Compound	Space group	Functional	Result
Ca3SnV4(PO4)8	Cm	r2SCAN+U	shear modulus 51 GPa; E 125 GPa
Li9Sc26Ru18	P4mm	MS2	E_form -0.35 eV atom⁻¹
Sc5S2	C2/c	r2SCAN+rVV10	compression modulus 78 GPa
KFeSiO4	P31c	HSE06	magnetic moment 0.00 μB per atom